First-principles data

| formula | space group | case | theory | remark | result |
|---|---|---|---|---|---|
| Hf(OMe)4 adsorbed on Ru(0001), with a quarter layer of O in hcp hollows (2×2) | - | adsorbed as the whole molecule, 0.99 per square nanometre | r²SCAN+rVV10 | - | adsorbate charge state from Bader charge analysis (net charge, electron gain negative) 0.09 e; adsorbate-induced work function change -0.80 eV |
| GaEt3 adsorbed on fluorinated monoclinic HfO2(-111), with 18.3 F per nm² | - | adsorbed as the whole molecule, 0.76 per square nanometre | r²SCAN+rVV10 | not checked against measurements; the surface is metastable, as it has a lower form | energy of adsorption, negative when adsorption is favorable -0.78 eV |
| a-SiO2 with a free-OH surface coverage of 1.4 groups/nm² | - | etch step (*O)3Si(OH) + HF(g) → (*O)3SiF + H2O(g) (HF replacing OH), initial d(Si-O) = 1.62, 1.63, 1.65, 1.66 Å at the reacting Si, 1.62 Å bond broken, cell area 1.45 nm² | r²SCAN+rVV10 | one patch of a glass that a learned potential made; one site of one small amorphous model; the surface is metastable, as it has a lower form | d(Si–F) of the new bond in the product 1.58 Å |
| clean (110) surface of tungsten | - | reaction [C2H6N]* + Hf(OtBu)4 → OtBu* + [C2H6N]Hf(OtBu)3 (Hf(OtBu)4 = tetrakis(tert-butoxo)hafnium) at a full inhibitor layer of bis(dimethylamino)dimethylsilane (bound by SiMe2(NMe2)2 → SiC4H12N* + C2H6N*; 1.3 per nm²), simulation cell cross-section 1.48 nm² | rev-vdW-DF2//r²SCAN+rVV10 | not checked against measurements; from a constrained structure, not a true saddle | transition-state level, with the zero of energy at the separated reactants 3.80 eV; ΔE‡ (from the adsorbed state) 4.56 eV |
| atomic H adsorbed on Si-terminated ZrSi2(021) (axes c < a < b) | - | - | r²SCAN+rVV10//rev-vdW-DF2 | the same calculation in rev-vdW-DF2 missed its lab check | formation energy E_f with respect to gaseous H2 -0.66 eV |
| gas-phase ion-pair formation e⁻ + nPrSH → nPr⁺ (rearranged) + SH⁻ + e⁻ | - | parent molecule: 1-propanethiol | PBE0-D3(BJ)//ωB97X-D3(BJ) | not checked against measurements | thermochemical threshold at 0 K 8.09 eV |
| gas-phase dissociative ionization e⁻ + SiMe2(OMe)2 → SiMe2(OMe)⁺ + OCH3 + 2 e⁻ | - | - | r²SCAN-D4//ωB97X-D3(BJ) | not checked against measurements | thermochemical threshold at 0 K 10.92 eV |
| Ni3Sn-type La3Al | P63/mmc | r2SCAN structure | r²SCAN + Boltzmann transport with a constant mean free path | not checked against measurements | relative resistivity change in a transverse magnetic field (orbital effect, averaged over three axes, B times mean free path of 100 T nm) 3.0 %; relative resistivity change in a transverse magnetic field (orbital effect, averaged over three axes, B times mean free path of 1000 T nm) 53 %; three-axis-averaged longitudinal orbital magnetoresistance at Bλ = 100 T·nm 1.3 %; three-axis-averaged longitudinal orbital magnetoresistance at Bλ = 1000 T·nm 18 % |